{"formula": "bare RuAl(110)", "case": "C atom (bonded to H and 2 C, and to 2 Ru and Al of the surface; one of 3 alike) of intact adsorbed NiCp2, coverage 1.00 per nm²", "xc": "r2SCAN on r2SCAN+rVV10 geometries", "remark": "partly dissociated, with a bond stretched by over 18%", "C Bader charge (ground state) [e]": -0.40, "Q_Bader of C (final state, incl. core-hole charge) [e]": -1.20, "Bader electron gain ΔN of the adsorbate in response to core ionization (overestimates the transferred charge)": 0.79, "range of initial-state C 1s core-level shifts among like atoms (max − min) [eV]": 0.09}
{"formula": "α-cristobalite SiO2(101) with an F coverage of 4.9 nm⁻²", "case": "ligand transfer F* + Al(CH3)3 → CH3* + AlF(CH3)2, which hands CH3 to a top Si atom (originally bonded to 3 O and 1 F), 1.63 nm² cell", "xc": "transition-state theory on ωB97M-V//r2SCAN+rVV10", "remark": "r2SCAN+rVV10 missed its lab check on barriers; a higher saddle may lie on the way", "common logarithm of the reaction frequency per free site in s⁻¹ at 150 °C, gas supplied at 1 Torr": -3.1, "common logarithm of the reaction frequency per free site in s⁻¹ at 250 °C, gas supplied at 1 Torr": -2.6, "common logarithm of the reaction frequency per free site in s⁻¹ at 350 °C, gas supplied at 1 Torr": -2.2, "log10 of the rate coefficient in s⁻¹ for crossing the activation barrier from the adsorbed state, 150 °C": 3.5, "log10 of the rate coefficient in s⁻¹ for crossing the activation barrier from the adsorbed state, 250 °C": 5.0, "log10 of the rate coefficient in s⁻¹ for crossing the activation barrier from the adsorbed state, 350 °C": 6.0}
{"formula": "amorphous MoO3 with 4.1 OH/nm² (model of the native oxide on Mo)", "case": "reaction [C2H3O2]* + Ru(tmm)(CO)3 → [C2H3O2]Ru(tmm)(CO)2* + CO (Ru(tmm)(CO)3 = tricarbonyl(trimethylenemethane)ruthenium) at a full inhibitor layer of acetic acid (bound by AcOH + OH* → C2H3O2* + H2O; 4.1 per nm²), less one molecule per cell,, 1.46 nm² cell", "xc": "HSE06-D3(BJ)//r2SCAN+rVV10", "remark": "not checked against measurements; a structure isn't fully relaxed; one patch of a glass that a learned potential made; the reference layer relaxed to a lower form", "ΔEr for forming the adsorbed products from the non-interacting reactants [eV]": 0.78, "overall reaction energy, separated reactants to separated products [eV]": 0.96}
{"formula": "Si", "case": "N-N pair (N_{i}–N_{Si}), charge 0, atom: Si with 2 N at 1.77 Å and 2 Si at 2.50 Å, part of the defect", "xc": "r2SCAN ΔSCF", "remark": "such values missed their lab check; one k-point can split like atoms by about 0.3 eV; the frozen core may make Si's shifts 10 to 20% too large", "Si 2p binding energy shift with respect to the pristine bulk [eV]": 1.37, "Si 2p BE shift due to initial-state effects, relative to the perfect lattice [eV]": 1.21, "screening contribution to the Si 2p binding-energy shift with respect to the pristine crystal [eV]": 0.16}
{"formula": "clean copper (111) surface", "case": "RuO4 adsorbed on a full inhibitor layer of trichloro(propyl)silane (bound by Si(nPr)Cl3 → SiC3H7Cl2* + Cl*; 2.0 per nm²), less one molecule per cell,, 1.48 nm² cell, gas at 10 Pa", "xc": "transition-state theory on r2SCAN+rVV10", "remark": "not checked against measurements; with estimated vibrations", "log10 θeq of the intact molecule at 250 °C, neglecting reactions": 0.0}
{"formula": "the reaction CH3C(O)CHCCH2* → CH3CCHCCH2* + O* on Si-terminated PtSi(011) (axes b < a < c)", "xc": "harmonic transition-state theory on r2SCAN+rVV10//rev-vdW-DF2", "remark": "the same calculation in rev-vdW-DF2 missed its lab check on barriers; the surface itself rearranges", "log10 of the reverse rate constant in s⁻¹ at 300 °C, per site at unit coverages": -1.8}
{"formula": "3C-SiC", "sg": "#216", "case": "interstitial As atom (As_{i}), charge +1, 2 unpaired electrons, no free-carrier scattering, 1e20 defects/cm³, 300 K, relaxation-time approximation", "xc": "r2SCAN + T-matrix and Boltzmann transport", "remark": "this method missed its lab check on dopants that give free carriers; the defect's scattering is probably a little low; leaves out scattering by the defect's spin or reorientation; may not be converged in the phonon mesh", "phonon frequency at 50% cumulative lattice thermal conductivity [THz]": 1.9, "phonon mean free path (MFP) at which cumulative κ reaches 50% of the total [nm]": 3100}
{"formula": "monoclinic HfO2", "sg": "#14", "case": "Mo atom occupying a Hf lattice site (Mo_{Hf}), charge 0, spin 1, about C1 symmetry, nucleus: Mo with 7 O at 2.01 to 2.19 Å, part of the defect and with the most spin", "xc": "PBEsol on HSE06 geometries", "remark": "not checked against measurements; the sign means little, as η is near 1", "eQV_zz/h for ⁹⁵Mo [MHz]": -3.90}
{"formula": "amorphous indium gallium zinc oxide with an atomic ratio of In:Ga:Zn = 4:1:1", "case": "In atom (bonded to 5 O; 3.19 Å from the defect) at an O vacancy (charge +2; the missing O was bonded to 2 In and 1 Ga; nearest metals In at 2.1 Å, In at 2.2 Å, Ga at 2.2 Å, In at 3.2 Å and In at 3.9 Å)", "xc": "r2SCAN", "remark": "not checked against measurements; a learned potential made the glass; without the cell's charged background, about 0.2 eV higher per unit of positive charge; with the core hole its sign may differ", "initial-state ΔBE(In 1s) vs. the In mean in the defect-free film [eV]": 0.08, "In 1s BE shift (initial state only, same atom, defective minus pristine) [eV]": 0.23}
{"formula": "SiMeCl3 adsorbed on a free monolayer of MoS2", "case": "coverage 0.72 per nm², intact", "xc": "ωB97M-V//r2SCAN+rVV10", "remark": "not checked against measurements", "Ead (negative values indicate attraction to the surface) [eV]": -0.47}
{"formula": "product complex of the gas-phase ligand exchange Pt(acac)2 + SiH2Cl2 → Pt(acac)Cl + SiH2ClOC(CH3)(CHC(CH3)(O))", "case": "singlet; acac: acetylacetonate", "xc": "r2SCAN-D4//ωB97X-D3(BJ)", "remark": "not checked against measurements", "relative enthalpy at 298 K (vs. separated reactants) [kJ/mol]": -21.6}
{"formula": "gas-phase dissociative ionization e⁻ + CuH(vtms) → Cu(vtms)⁺ (rearranged) + H + 2 e⁻", "case": "vtms: vinyltrimethylsilane", "xc": "PBE0-D3(BJ)//ωB97X-D3(BJ)", "remark": "not checked against measurements", "reaction threshold energy from thermochemistry at 0 K [eV]": 8.81}
{"formula": "bimolecular gas-phase exchange NbCl5 + Zn(C2H5)2 → Nb(C2H5)Cl4 + Zn(C2H5)Cl", "xc": "r2SCAN-D4//ωB97X-D3(BJ)", "remark": "not checked against measurements", "298 K reaction enthalpy [kJ/mol]": -50.3}
{"formula": "CH3C(CH2)OH/Ru(10-15)", "xc": "detailed balance with unit sticking on r2SCAN+rVV10//rev-vdW-DF2", "remark": "the same calculation in rev-vdW-DF2 missed its lab check on binding energies", "common logarithm of the desorption rate coefficient k_des in s⁻¹ at 200 °C": -5.6, "common logarithm of the desorption rate coefficient k_des in s⁻¹ at 300 °C": -1.6, "common logarithm of the desorption rate coefficient k_des in s⁻¹ at 400 °C": 1.2}
{"formula": "gaseous ZrCpMe⁻", "case": "quartet, anion of: (cyclopentadienyl)(methyl)zirconium", "xc": "r2SCAN-D4//ωB97X-D3(BJ)", "remark": "a ground state's spin is unsure", "relative electronic energy of the doublet state (quartet = 0) [eV]": 0.08}
{"formula": "Mo in place of one Ir atom 2.2 Å below the stepped Ir(211) surface", "xc": "rev-vdW-DF2", "remark": "this method missed its lab check on pure metals", "energy to replace one iridium atom with molybdenum using the elemental solids as reservoirs [eV]": -1.40, "ΔE_seg (this site minus the equivalent site at 4.6 Å depth) [eV]": -0.29}
{"formula": "formation of the SiCl3⁺/I⁻ ion pair in electron collisions with free SiCl3I molecules", "xc": "B2GP-PLYP-D3(BJ)//ωB97X-D3(BJ)", "remark": "not checked against measurements", "reaction threshold energy from thermochemistry at 0 K [eV]": 7.99}
{"formula": "Mg interstitial defect in hydrogenated amorphous silicon nitride with excess Si (SiN:H, 13 at.% H)", "case": "charge 0, mean over cells' lowest sites", "xc": "DD-PBE0 on r2SCAN geometries", "remark": "not checked against measurements; the glass is a bond-switching model", "solution energy relative to a free Mg atom [eV]": -1.51}
{"formula": "bimolecular gas-phase exchange AlH(CH3)2 + Al(C2H5)3 → Al(C2H5)(CH3)2 + AlH(C2H5)2", "xc": "r2SCAN-D4//ωB97X-D3(BJ)", "remark": "not checked against measurements", "298 K reaction enthalpy [kJ/mol]": 0.2}
{"formula": "O at the coincidence interface of Ir(111) with β-Si3N4(0001)", "case": "one solute atom per 1.60 nm², matched at 25:3 surface cells, rotated by 30°, Si3N4 strained by 3.2% and 3.2%", "xc": "r2SCAN", "remark": "this method missed its lab check; an idealized interface, with no sites tried inside the Si3N4; includes a transfer of charge that parted faces wouldn't have", "Rice-Wang change in cleavage work per impurity atom (negative when embrittling), impurity left on the Si3N4 side of the cleaved interface [eV]": 1.15, "change in Griffith work of interfacial separation due to the solute, per unit area, solute on the Si3N4 free surface after cleavage [J/m2]": 0.12}
{"formula": "Ta (single atom) / free-standing pristine 1L 1T-ZrS2", "case": "where it lands, in a periodic sheet of 48 atoms", "xc": "r2SCAN+rVV10", "ε_HOMO relative to E_vac on the atom's side [eV]": -5.39, "E_LUMO vs. vacuum level on the side with the atom [eV]": -5.06}
{"formula": "the reaction (EtCp)* → cyclo[C(CHCH3)CHCHCHCH]* + H* on Si-terminated NiSi2(111)", "xc": "harmonic transition-state theory on RPBE//rev-vdW-DF2", "log10(k1/s⁻¹), forward step, T = 200 °C": 3.2, "log10(k1/s⁻¹), forward step, T = 300 °C": 4.7, "log10(k1/s⁻¹), forward step, T = 400 °C": 5.8, "log10 of the reverse rate constant in s⁻¹ at 300 °C, per site at unit coverages": 4.1}
{"formula": "the aqueous cleavage of the Ge-Ge bond of Ge(OH)3-GeH3 (a cluster model of germanium) by OH⁻", "case": "3 further explicit waters, etchant at 1 mol/L, associative path", "xc": "r2SCAN-D4/SMD//B3LYP-D4", "remark": "this method missed its lab check", "relative free energy of the product complex (PC) at 25 °C, with the sum of the isolated reactants set to zero [kJ/mol]": -4.0}
{"formula": "Hf3Ni2Si3", "sg": "Cmcm", "case": "r2SCAN structure, axes a < b < c", "xc": "r2SCAN + SOC + Boltzmann transport with a constant mean free path", "remark": "the same calculation in r2SCAN missed its lab check", "apparent carrier density 1/(e·abs(⟨RH⟩)) at 295 K [×10²² cm⁻³]": 2.80, "ratio of Hall mobility to mean free path (in nm) at 295 K [cm² V⁻¹ s⁻¹]": 1.18}
{"formula": "amorphous GaZnO_x (Ga/Zn = 2/1)", "case": "Zn atom (bonded to 4 O at 1.88 to 2.20 Å), defect-free, quenched sample 2", "xc": "LAK on r2SCAN geometries", "remark": "such values missed their lab check; a learned potential made the glass", "QCC C_Q for Zn-67 [MHz]": 25.9}
{"formula": "CH3CHCH2 adsorbed on the Al-terminated (110) surface of γ-TiAl", "xc": "rev-vdW-DF2", "zero-point energy change on adsorption (ΔZPE) [eV]": 0.02, "q_ads (Bader) [e]": -0.07, "Δφ on adsorption at 1.37 nm² per adsorbate [eV]": -0.37, "largest harmonic frequency of the adsorbed species [cm⁻¹]": 3123}
{"formula": "TiTaN2", "sg": "I41/amd", "case": "Co migration by the interstitial mechanism, an ordered alloy", "xc": "PBEsol on r2SCAN geometries", "remark": "not checked against measurements", "migration energy along [010] [eV]": 0.79, "migration barrier in all three dimensions [eV]": 0.83, "dissolution energy of Co at the rate-limiting saddle point (reference: bulk cobalt) [eV]": 6.36}
{"formula": "the aqueous cleavage of the In-O bond of In(OH)2(H2O)-OSn(OH)3 (a cluster model of an oxide of In, Ga, Zn or Sn, such as IGZO or ITO) by HCl", "case": "3 further explicit waters, etchant at 1 mol/L, its parts already together, a path on which the metal first binds the new group", "xc": "ωB97M-V/C-PCM//B3LYP-D4", "remark": "this method missed its lab check; includes the metal's uptake of water; the metal may hold too few waters; forms with a further bridge, which can be much lower, were left out", "free energy of the pre-reaction complex with respect to the isolated reactants at 25 °C [kJ/mol]": -150.6, "G(TS1) − G(separated reactants) for In–Cl formation at 25 °C [kJ/mol]": -111.5, "ΔG(INT) relative to isolated reactants (bond unbroken, new metal-bound group other than H₂O, T = 25 °C) [kJ/mol]": -175.9, "relative free energy of TS2 at 25 °C (In-O cleavage, separated reactants taken as zero) [kJ/mol]": -118.9, "relative free energy of the product complex (PC) at 25 °C, with the sum of the isolated reactants set to zero [kJ/mol]": -113.2}
{"formula": "gas-phase reaction Cu(dmap)2 → Cu(CH3N(CH2)CH2CH(CH3)O) + Hdmap", "case": "Hdmap: 1-dimethylamino-2-propanol, dmap: 1-dimethylamino-2-propoxide", "xc": "transition-state theory on ωB97M-V//PBE0-D3(BJ) with Lindemann falloff", "remark": "this method missed its lab check on main-group rates; the saddle lies below the separated products", "log10(k/s⁻¹) at 300 °C and 100 Pa N2": -5.2}
{"formula": "the gas-phase ion-pair formation e⁻ + Mo(CO)3(NH3) → Mo(CO)3⁻ + NH3⁺ + e⁻", "xc": "r2SCAN-D4//ωB97X-D3(BJ)", "remark": "not checked against measurements", "reaction threshold energy from thermochemistry at 0 K [eV]": 9.87}
{"formula": "gaseous As(O)H", "case": "name: hydridooxoarsenic", "xc": "ωB97X-D3(BJ)", "harmonic frequency 1 of 3 (lowest to highest) [cm⁻¹]": 881, "harmonic frequency 2 of 3 (lowest to highest) [cm⁻¹]": 1031, "harmonic frequency 3 of 3 (lowest to highest) [cm⁻¹]": 2045}
{"formula": "bare GaN(0001)-2×2 surface with Ga adatoms", "case": "reaction Al(CH3)3(g) → Al(CH3)2* + CH3* (dissociative adsorption; Al(CH3)2 goes to the Ga rest atom and CH3 to the Ga adatom) at an adatom and the nearest rest atom (bare Ga and bare Ga), 1.05 nm² cell", "xc": "r2SCAN+rVV10", "remark": "the saddle covers only a later part of the step", "Bader net atomic charge on the reacting Al atom, transition state [e]": 2.09, "Bader net atomic charge on the reacting C atom, transition state [e]": -0.43}